formula, space group, case, functional, remark, result
tetragonal intermetallic RuIrCuAl, No. 99, -, r²SCAN, -, formation energy from the elements -0.21 eV atom⁻¹
rhombohedral CoO8Cl2, No. 148, "2D slab, 2-layer", r²SCAN, -, VBM depth below vacuum 7.80 eV
cubic intermetallic IrRhZnGa, No. 216, -, PET-OMat-S (machine-learned potential), -, formation energy from the elements -0.47 eV atom⁻¹
ZnCd3Se4, P-43m, "neutral Cd-on-Zn antisite, 32-atom cell", PBE0@PBE, -, theoretical largest eigenvalue gap in the neighborhood of the Fermi level 2.183 eV; theoretical E_LUMO − E_HOMO 2.183 eV
trigonal In2GaNSb2, No. 156, -, r²SCAN, -, lattice constant a 4.149 Å; cell length c 10.47 Å; calculated density 5.926 g/cm³; average nearest-neighbour interatomic distance 2.422 Å; minimum interatomic distance 2.140 Å
In3Ga3As2Sb4, Cm, "neutral As vacancy (next to 3 Ga and 1 In), 36-atom cell, from the pure elements", LDA, doubtful: it includes the strain energy of another functional's geometry, formation energy 2.63 eV
Sr-åkermanite (Sr2MgSi2O7), -, -, mBJ, -, effective mass of electrons 0.54 m0
Ca2PtPd, Fm-3m, "(110) surface, 4.9 Å film", optB88-vdW, -, D(E) averaged from about 0.2 eV below to about 0.2 eV above EF 0.391 states/eV per atom
A15 Nb3Te, -, -, HSEsol, -, D(E) averaged from about 0.4 eV below to about 0.4 eV above EF 0.430 states/eV per atom
Sr2SbAsO6, C2/m, -, PBEsol, -, cell volume per atom 13.2 Å³ per atom
hexagonal intermetallic CaPt3Al2, No. 191, -, HSE06, -, cell volume per atom 17.6 Å³ per atom
ZnCdSiF8, Cm, -, PET-MAD-S 1.6+D3(BJ) (machine-learned potential), -, θD^el 348.6 K
monoclinic indium gallium selenide (In7GaSe8), No. 8, "2D slab, 2-layer", HSE12s+SOC, -, theoretical minimum direct band gap 1.863 eV
(1 1 0)-oriented tetragonal intermetallic V5Mo3 surface, No. 123, film thickness 6.4 Å, r²SCAN, -, workfunction 4.80 eV
triclinic YMnGeO5, No. 2, "In_Ge, 1/4 substitution", r²SCAN+rVV10, -, total magnetization of the cell 1 μ_B; highest spin moment of any atom 3.369 μ_B
tetragonal calcium nickel nitride (CaNiN), No. 131, -, vdW-DF-cx, -, D(E) averaged from about 0.4 eV below to about 0.4 eV above EF 0.472 states/eV per atom
orthorhombic yttrium platinum germanide (YPt2Ge), No. 62, -, MACE-MPA-0 (machine-learned potential), -, frequency of the lowest Γ-point optical mode (negative values denote imaginary frequencies) 45.21 1/cm
ScZrTe, P4/nmm, "(100) surface, 12.2 Å film", vdW-DF, -, D(E) averaged from about 0.2 eV below to about 0.2 eV above EF 0.869 states/eV per atom
YBCO-124 (Ba2YCu4O8), -, -, r²SCAN+rVV10, -, D(E) averaged from about 0.4 eV below to about 0.4 eV above EF 0.213 states/eV per atom
cubic Si3As4, No. 215, -, PBE0@PBE, -, theoretical largest eigenvalue gap in the neighborhood of the Fermi level 1.530 eV; theoretical E_LUMO − E_HOMO 1.530 eV
tetragonal intermetallic Sc4RhPd3, No. 123, -, LDA, doubtful: it includes the strain energy of another functional's geometry, formation energy from the elements -0.95 eV atom⁻¹
monoclinic Bi4SeS3Cl4, No. 6, -, r²SCAN+D4, doubtful: the cell and its end members may not have kept one structure, formation energy referenced to the Pnma phases of BiSCl and BiSeCl 3.690 meV/atom
triclinic strontium platinum zinc antimonide (SrPt4ZnSb), No. 2, "neutral V_Pt (4-fold site), supercell size: 42 atoms, reference: pure elements", PET-OMat-S (machine-learned potential), -, formation energy 0.42 eV
NiFe, I41/amd, "(101) surface, 12.5 Å film", PET-OMat-S (machine-learned potential), -, specific surface energy 2.55 J/m^2